ScCuZnAl in F-43m
functional: GGA-PBEsol
compression modulus: 107 GPa